alpha-quartz silica, Au interstitial, charge 0, spin 1/2, about C1 symmetry, nucleus: O with 2 Si at 1.63 to 1.64 Å and 1 Au at 2.33 Å, 2.33 Å from the atom with the most spin
functional: hybrid DFT (HSE06)
remark: this charge is never the stable one
¹⁷O HFC principal value Aii (lowest in magnitude): -33.3 MHz
oxygen-17 hyperfine interaction tensor eigenvalue with the middle absolute value: -33.4 MHz
largest-magnitude principal value of the ¹⁷O hyperfine tensor: -50.8 MHz
core-polarization contribution to the ¹⁷O isotropic hyperfine coupling constant: 4.08 MHz

ZnInGaO4 [R3m], N on O's site, ordered model, (3 Ga + 1 Zn)-coordinated O site, charge -1
functional: DFT (r2SCAN)
N off-site displacement Δr: 0.14 Å

gas-phase electron-impact dissociative ionization e + CF3SF5 → SF5⁺ + CF3 + 2e, parent molecule: trifluoromethylsulfur pentafluoride
functional: ωB97M-V//ωB97X-D3(BJ)
remark: not checked against measurements
thermodynamic energy threshold E_thr at 0 K: 12.42 eV

surface reaction CCCCO_ads → CCC_ads + CO_ads over Mo(110)
functional: RPBE//rev-vdW-DF2
activation barrier relative to the adsorbed reactant: 0.50 eV

monoclinic hafnium oxide [P21/c], Si incorporated on the Hf sublattice next to interstitial O, charge -2, at a 3-fold site of O, C1 symmetry, atom: the defect's Si, with 4 O as neighbours
functional: DFT (r2SCAN)
on-site force constant along the stiffest axis (all other atoms fixed): 42.0 eV/Å²
self-force constant along the middle principal axis with the rest of the lattice frozen: 40.1 eV/Å²
self-force constant along the softest principal axis with the rest of the lattice frozen: 29.1 eV/Å²

conversion of surface-bound cyclo[C(C(C)(CH3))CHCHC(CH2)CHCH] to cyclo[C(C(C)(CH3))CHCC(CH2)CHCH] by O adatoms, with OH* as co-product, on Ru(0001)
functional: harmonic transition-state theory on r²SCAN+rVV10//rev-vdW-DF2
remark: the same calculation in rev-vdW-DF2 missed its lab check on barriers
log10 of the forward rate constant in s⁻¹ at 200 °C, per site at unit coverages: -5.3
log10 of the forward rate constant in s⁻¹ at 300 °C, per site at unit coverages: -2.0
log10 of the forward rate constant in s⁻¹ at 400 °C, per site at unit coverages: 0.3
log10 of the reverse rate coefficient in s⁻¹ per surface site at 300 °C, for unit coverages of the reacting species: 6.3

diamond cubic Si [Fd-3m], Sb on Si's site next to Zn on Si's site, charge 0, spin 1/2, about Cs symmetry, nucleus: Si with 4 Si at 2.35 to 2.36 Å, 3.79 Å from the atom with the most spin, mean of 2 alike, the higher in isotropic coupling's size of 2 such
functional: PBEsol on HSE06 geometries
remark: probably depends on the cell's size; the isotropic part lacks core polarization
²⁹Si isotropic hyperfine coupling constant: -5.20 MHz
anisotropic ²⁹Si hyperfine constant b (A∥ = a + 2b): -2.40 MHz

H* on Ir(111) with 7.8 pre-adsorbed O* per nm², slab area 1.03 × 10⁻¹⁴ cm² per cell
functional: rev-vdW-DF2
nearest-neighbour H_ads–Ir_surf distance: 1.60 Å